Computed values

RPBE on rescaled r²SCAN geometries gives an extra O atom in amorphous WN (mean over cells, most stable site half filled in equilibrium with ideal triplet O2 gas) (remark: not checked against measurements; a most stable site has a host atom moved to another place, and a lower one may have been missed; the glass itself settled at a site, which makes this unsure; a learned potential made the glass) a log10 of the gas pressure in bar (25 °C) of -63.7, a log10 of the gas pressure in bar (100 °C) of -48.9 and a log10 of the gas pressure in bar (400 °C) of -22.8.